Simulation summary

ordered Si$_{0.125}$Ge$_{0.875}$ (Cm, #8), neutral Ge vacancy (site 5 of 7), periodic cell with 32 atoms; GFN1-xTB (tight binding); density of states within about 0.4 eV of the Fermi level: 0.258 states/eV per atom
ordered WGe$_{0.75}$Si$_{1.25}$ (Amm2, #38), Sn on the Ge site (site 2 of 3), 1-in-6 replacement; optB88-vdW; density of states within about 0.4 eV of the Fermi level: 0.194 states/eV per atom
AlMg$_{2}$Mn$_{3}$Se$_{8}$ (R-3m, #166); vdW-DF-cx; density of states within about 0.4 eV of the Fermi level: 0.380 states/eV per atom; spin polarisation near the Fermi level: 59.22 %; largest spin moment on one atom: 3.903 μB
molybdenum mononitride (P6$_{3}$/mmc, #194), neutral Mo vacancy (site 2 of 2), periodic cell with 32 atoms; DFT (PBEsol); density of states within about 0.4 eV of the Fermi level: 0.400 states/eV per atom
Se$_{4}$SnTi (P2/m, #10), As on the Se site (next to 1 Sn and 2 Ti), 1-in-16 replacement; PBE+D3(BJ); density of states within about 0.4 eV of the Fermi level: 0.321 states/eV per atom
ordered PtGe$_{0.25}$Si$_{0.75}$ (Pm, #6), neutral Pt vacancy (site 1 of 4), periodic cell with 32 atoms; DFT (PBEsol); density of states within about 0.4 eV of the Fermi level: 0.266 states/eV per atom
NbTe$_{4}$W (P-6m2, #187); DFT-LDA (remark: doubtful: the average over energy may be far from the value at the Fermi level itself, and can even change the other way); density of states within about 0.4 eV of the Fermi level: 0.476 states/eV per atom
MoNbW$_{2}$ (P2/m, #10), ε$_{biaxial}$ = +1%, strain plane (001) in the ordered-cell basis; DFT (PBE); density of states within about 0.4 eV of the Fermi level: 0.453 states/eV per atom
D022 niobium trialuminide (I4/mmm, #139), Zn on the Al site (site 2 of 2), 1-in-27 replacement; DFT (PBE) (remark: doubtful); density of states within about 0.4 eV of the Fermi level: 0.192 states/eV per atom
Al$_{2}$C$_{2}$TiV$_{3}$ (P3m1, #156); AM05; density of states within about 0.4 eV of the Fermi level: 0.509 states/eV per atom
Hf4ZrTiN4 (Pm); PW91; density of states within about 0.4 eV of the Fermi level: 0.448 states/eV per atom
alpha-ThSi2-type lanthanum disilicide, neutral La vacancy, periodic cell with 30 atoms; DFT (PBE); density of states within about 0.4 eV of the Fermi level: 0.413 states/eV per atom
MgSnTe$_{4}$Ti, Al on the Sn site in a sheet, 1-in-4 replacement; DFT (PBE); density of states within about 0.4 eV of the Fermi level: 0.527 states/eV per atom; spin polarisation near the Fermi level: 37.19 %; net spin moment of the cell: 2.28 μB; largest spin moment on one atom: 0.595 μB
zirconium carbosulfide MAX phase, N on the S site, doped with 25% nitrogen; r2SCAN meta-GGA (remark: doubtful: the average over energy may be far from the value at the Fermi level itself, and can even change the other way); density of states within about 0.4 eV of the Fermi level: 0.225 states/eV per atom
W2Ta (P-3m1), Nb substituting for Ta, 1 in 9; DFT (PBE); density of states within about 0.4 eV of the Fermi level: 0.470 states/eV per atom
MoN$_{6}$W$_{5}$ (Pmm2, #25); revPBE; density of states within about 0.4 eV of the Fermi level: 0.491 states/eV per atom